Crystal & Space group & Case & Functional & Remark & Result \\
\hline
wurtzite AlN & P63mc & Li on Al's site next to Li on Al's site, in its lowest form at each charge & hybrid DFT (HSE06) & the spin is unsure; the pair may not be bound; its two charges lie on unlike sites or axes; not checked against measurements & transition level above the valence band top at a hydrostatic volume change of -1.5% (-1/-2) 1.685 eV; transition level above the valence band top at a hydrostatic volume change of +1.5% (-1/-2) 1.735 eV; transition level above the valence band top at -2% biaxial strain in the (001) plane (-1/-2) 2.037 eV; transition level above the valence band top at +2% biaxial strain in the (001) plane (-1/-2) 1.428 eV; transition level above the valence band top at -1% strain under uniaxial stress along [100] in the most favourable orientation (-1/-2) 1.870 eV; transition level above the valence band top at +1% strain under uniaxial stress along [100] in the most favourable orientation (-1/-2) 1.697 eV \\
InMe3 adsorbed on Ge(100)-(2×1), with one SH and one H on each dimer, and every SH on the same side of the row & - & coverage 0.78 per nm², reacted: split into InC2H7S (with SH from the surface, on S) and CH3 (on Ge), 1 In-C bond opened & RPBE-D3//r²SCAN+rVV10 & not checked against measurements; other products may be lower & reactive adsorption energy from the gas (negative if exothermic) -1.03 eV \\
the aqueous equilibrium [Ce(C4H5O6)(H2O)6]³⁺ ⇌ [Ce(C4H4O6)(H2O)6]²⁺ + H⁺ & - & ligand, in any protonation state: L-tartrate & ωB97M-V/C-PCM//B3LYP-D4 with no outer waters and a literature proton hydration energy & the same calculation in ωB97M-V/SMD missed its lab check & pKa at 25 °C -9.1 \\
an extra Co atom in amorphous ZrO2 & - & charge +2, Fermi level at mid-gap, mean over cells' lowest sites & DFT (r2SCAN) & not checked against measurements; a learned potential made the glass & solution energy (against bulk Co) -0.45 eV; solution energy (against a free Co atom) -5.08 eV \\
gas-phase dissociative electron attachment e⁻ + Nb(iPr)Cl$_4$ → NbCl$_4$⁻ + iPr & - & - & r²SCAN-D4//ωB97X-D3(BJ) & not checked against measurements & thermochemical threshold energy at 0 K -1.06 eV \\
Ga_As near the Al$_2$O$_3$/As-terminated GaAs(001) interface & - & 1.5 Å into the GaAs from interface 2, the lower As-terminated (001) face of GaAs against Al2O3, at a site bonded to 1 Al + 1 As + 2 Ga & hybrid DFT (HSE06) & one site in one model; includes a wider rearrangement of the stack; this method missed its lab check & effective correlation energy U (charge -1) 0.18 eV \\
cubic (zinc-blende) ZnS(110) with H$_2$S adsorbed two-thirds molecularly and one-third dissociatively as SH and H, at one molecule per surface Zn site & - & band of the S-H stretch of weakly hydrogen-bonded SH2 bonded to Zn (the lower in wavenumber of 2 such; one mode per cell) at the reacting site after the step S-H* + MoO2Cl2 → S-MoO2Cl* + HCl, cell area 1.2 nm² & DFT-PBEsol & not checked against measurements; the product may have lower forms; rough, from few k-points & infrared intensity (per cell, summed over both in-plane directions) 3100 km/mol \\
amorphous 3:2:1 indium-gallium-zinc oxide & - & O atom (bonded to 1 In and 2 Ga; 2.92 Å from the defect) at interstitial H (charge -1; as a hydroxyl; nearest metals Ga at 2.3 Å, Zn at 2.6 Å, In at 2.7 Å, Ga at 2.7 Å and Ga at 3.0 Å) & DFT (r2SCAN) & not checked against measurements; a learned potential made the glass; it may ionize in a larger cell; metals trap two of the electrons, and in HSE06 such forms are almost never as stable as charge +1; without the cell's charged background, about 0.2 eV higher per unit of positive charge; with the core hole its sign may differ & initial-state O 1s binding-energy shift (relative to its element's mean in the defect-free film) 0.30 eV; initial-state O 1s binding-energy shift (relative to the same atom without the defect) 0.01 eV \\
substitutional Pt replacing one Si atom at a depth of 0.3 Å beneath the Si-terminated C49-TiSi$_2$(021) surface & - & lattice parameters a < c < b & BEEF-vdW on rescaled rev-vdW-DF2 geometries & the same calculation in rev-vdW-DF2 missed its lab check on pure metals; the real surface would probably be partly covered by its own adatoms & substitution energy (Pt taken from solid Pt, Si returned to solid Si) -0.56 eV; segregation energy (from the like site 5.1 Å deep, negative if this site is favored) -0.38 eV \\
aqueous oxidation of the Si-Si bond of Si(OH)3-SiH2BH3⁻ (a cluster model of boron-doped silicon) by HO2⁻ & - & microsolvated by 3 additional H2O, c(etchant) = 1 mol/L, oxidation in multiple steps & LC-ωPBE-D3(BJ)/SMD//B3LYP-D4 & this method missed its lab check; the change with temperature is unreliable; continuum solvation is poor at so high a charge & log10 of the Eyring rate per bond in s⁻¹ (80 °C, 1 mol/L of etchant) -0.2 \\
diamond (C) & - & substitutional Ni impurity, charge +1, spin 1/2, about C2v symmetry, nucleus: C with 4 C at 1.53 to 1.55 Å, 3.84 Å from the atom with the most spin, mean of 4 alike & r²SCAN on HSE06 geometries & - & net spin on the atom (in its Voronoi cell) 0.016 electrons \\
polar orthorhombic (Pca21) Hf$_{0.5}$Zr$_{0.5}$O$_2$ with Al on 6.25% of the cation sites and P on 6.25% of the cation sites & - & unstressed, disorder represented by a single Hf$_{14}$Zr$_{14}$Al$_2$P$_2$O$_{64}$ quasirandom cell & r²SCAN+rVV10 & - & volume per cation site 33.40 Å³; mean polar displacement of the anions from their fluorite sites 0.197 Å \\
cubic O$_3$Y$_2$ & #206 & Zr substituting for Y, charge 0, spin 1/2, on the Y site with 6 O at a mean 2.28 Å, about C3 symmetry, nucleus: Y with 6 O at 2.24 to 2.34 Å, 3.81 Å from the atom with the most spin, mean of 3 alike & r²SCAN on HSE06 geometries & - & net spin on the atom (in its Voronoi cell) 0.052 electrons \\
SiH(CH$_3$)$_3$* on hfac-precovered Ir(111) (1.9 hfac/nm²) & - & 1.61 nm² cell, hfac: hexafluoroacetylacetonate & r²SCAN+rVV10//rev-vdW-DF2 & the same calculation in rev-vdW-DF2 missed its lab check on clean surfaces & adsorption energy (negative if bound) -1.15 eV \\
Rh$_2$Si & #62 & vacancy–C defect pair (Va$_\text{Rh}$–C$_\text{i}$), V_Rh on 4c, nearest neighbor of the site Si at 2.47 Å & RPBE + defect scattering theory & not checked against measurements & residual resistivity in the dilute limit (averaged over directions) 59.3 μΩ cm per at.% \\
Ge on Si's site near the interface of pseudomorphic Si0.5Ge0.5 on Si(001) & - & d = 3.4 Å into Si from interface 1, 4 bonded Si neighbours & hybrid DFT (HSE06) & one site in one model & net spin moment (charge state 0) 0.00 μB; length of the Ge atom's shortest bond, to Si (charge state 0) 2.391 Å; intrinsic atomic orbital (IAO) charge of the Ge atom (charge state 0) -0.09 e \\
amorphous HfO2 with 6.7 OH per nm² & - & Cl atom (bonded to Ge, and to Hf of the surface) of intact adsorbed GeCl4, coverage 0.84 per nm² & PBEsol ΔSCF on r²SCAN+rVV10 geometries & its lab check passed, but had no case like this; one small patch, and a learned potential made the glass; at best metastable, as a reacted form is lower & core-level Cl 2p3/2 binding energy (from the vacuum level of the adsorbate-free surface, calibrated to one measured line) 203.09 eV \\
wet-etch step in which aqueous F⁻ breaks the W-O bond of the WO$_3$ cluster model WO$_2$(OH)-OWO$_2$OH & - & 3 additional explicit water molecules, 1 M etchant, pathway in which the metal first binds the incoming group & PBE0-D3(BJ)/SMD//B3LYP-D4 & this method missed its lab check; rough, as its top isn't a saddle; the metal has fewer neighbors than in many solids, so may react far more easily than its film; the metal may hold too few waters; ωB97M-V's barriers on metals are below measured ones; forms with a further bridge, which can be much lower, were left out & Gibbs energy barrier at 25 °C (largest rise from the reactants or any minimum reached first) 45.4 kJ/mol; log10 of the Eyring rate per bond in s⁻¹ (25 °C, 1 mol/L of etchant) 4.8 \\
hydroxylated α-Al2O3(0001), with 15.3 bridging OH per nm² & - & reaction O-H* + O-Si(SiCl3)Cl2* → (O)2Si(SiCl3)Cl* + HCl (later ligand exchange; following O-H* + Si2Cl6 → O-Si(SiCl3)Cl2* + HCl; the grafted Si is bonded to one O and two OH of the surface; SiCl3 = trichlorosilyl), 1.37 nm² cell & RPBE//r²SCAN+rVV10 & not checked against measurements & reaction energy (to the separated products, at the best site found) -0.05 eV \\
reaction Ni(EtCp)2* → Ni(cyclo[C(CHCH3)CHCHCHCH])(EtCp)* + H* on Ni/Si-terminated NiSi(111) precovered with 5.2 Cl per nm² & - & surface cell area 1.54 nm² & r²SCAN+rVV10//rev-vdW-DF2 & the same calculation in rev-vdW-DF2 missed its lab check on clean surfaces' barriers; the layer rearranges into a higher form than its reference, and a lower one may exist; the search may have missed a lower arrangement of the layer & activation barrier from the adsorbed reactant 0.85 eV; energy of the transition state less that on the clean surface, both relative to the gas 0.71 eV \\
gaseous SiCl2(OSiMe3) & - & name: dichloro(trimethylsiloxo)silicon & binary-encounter-Bethe (BEB) theory on G0W0 levels//ωB97X-D3(BJ) & not checked against measurements & total electron-impact ionization cross section at 10 eV 0.103 Å²; total electron-impact ionization cross section at 12 eV 0.521 Å²; total electron-impact ionization cross section at 15 eV 2.86 Å²; total electron-impact ionization cross section at 20 eV 8.62 Å²; total electron-impact ionization cross section at 30 eV 16.5 Å²; total electron-impact ionization cross section at 50 eV 22.7 Å² \\
reaction Rh(acac)(CO)2* → Rh(CO)2* + acac* on Rh(211) precovered with 1.7 acac per nm² & - & 1.78 nm² cell, acac: acetylacetonate & harmonic transition-state theory on optB88-vdW//rev-vdW-DF2 & the same calculation in rev-vdW-DF2 missed its lab check on clean surfaces' barriers; may be too fast, as any rise to the separated fragments isn't counted & log10 of the forward rate constant in s⁻¹ (200 °C) 5.5; log10 of the forward rate constant in s⁻¹ (300 °C) 6.6; log10 of the forward rate constant in s⁻¹ (400 °C) 7.4 \\
substrate-free Hf$_{0.5}$Zr$_{0.5}$O$_2$ film 8 cation layers thick, cut parallel to the (100) plane of the tetragonal P42/nmc crystal & - & indices based on a 3.6 × 3.6 × 5.2 Å unit cell, layered Hf/Zr ordering, 5 adsorbed H$_2$O per face, 37 Å² surface cell & one-shot HSE06 on r²SCAN+rVV10 orbitals and geometries & this method missed its lab check; it may have no barrier to the lower form; some molecules are loosely bound and turn easily; sensitive to the arrangement of H; only metastable; the k-mesh can miss a band edge & ionisation energy (from the bulk band edge, mean of both faces) 6.71 eV \\
β-Ga$_2$O$_3$ & #12 & Si–Ca defect pair (Si$_\text{Ga}$–Ca$_\text{Ga}$), charge 0, at a 6-fold site of Ga and a 4-fold site of Ga, C1 symmetry, local vibrational mode: the 4th highest of 4, mostly of atoms other than the defect's Si & DFT (r2SCAN) & its lab check passed, but had no case like this; may lie within the host's longitudinal optical band & harmonic wavenumber 837 cm-1; harmonic wavenumber (³⁰Si in place of ²⁸Si at the defect's Si) 835 cm-1 \\